Simulation summary

At the r²SCAN+rVV10 level, an m-Hf0.5Zr0.5O2 (011) slab in vacuum (P21/c, 8 cation layers) (Hf/Zr in alternate layers, double-sided adsorption, 3 NH3 per side, cell area 38 Å²) (remark: not checked against measurements; sensitive to the arrangement of H) shows a change from the bulk in the spacing between cation layers 1 and 2 (counted from the face with the higher vacuum level) of -3.0 %, a change from the bulk in the spacing between cation layers 2 and 3 (counted from the face with the higher vacuum level) of 1.1 %, a change from the bulk in the spacing between cation layers 3 and 4 (counted from the face with the higher vacuum level) of -0.2 %, a change from the bulk in the spacing between cation layers 4 and 5 (counted from the face with the higher vacuum level) of 0.5 %, a change from the bulk in the spacing between cation layers 5 and 6 (counted from the face with the higher vacuum level) of 0.1 % and a change from the bulk in the spacing between cation layers 6 and 7 (counted from the face with the higher vacuum level) of 0.5 %.